Simulation summary

Crystal  Symmetry  Case  Functional  Remark  Isotropic ²⁷Al hyperfine coupling a [MHz]  Axial ²⁷Al hyperfine coupling b (A∥ = a + 2b) [MHz]
corundum (Al2O3)  -  Zn_Al–H_i complex, charge +2, spin 1, about C1 symmetry, nucleus: Al with 6 O at 1.82 to 2.00 Å, 3.25 Å from the atom with the most spin  DD-PBE0 on HSE06 geometries  the isotropic part lacks core polarization  -13.2  0.63
wurtzite AlN  No. 186  Be_Al–C_N complex, charge +1, spin 1/2, about Cs symmetry, nucleus: Al with 4 N at 1.87 to 2.02 Å, 3.0 Å from the atom with the most spin, mean of 2 alike  HSE06  this charge is never the stable one; the isotropic part lacks core polarization  31.3  3.79